Simulation summary

rev-vdW-DF2 run on cyclo[C(CH2O)CHCHCHCH]* on Ir(100) finished: minimum bond length from adsorbed-species oxygen to surface iridium = 2.10 Å, minimum bond length from adsorbed-species carbon to surface iridium = 2.14 Å, O–C bond distance in the adsorbate = 1.44 Å, length of the longest C-C bond within the adsorbed species = 1.52 Å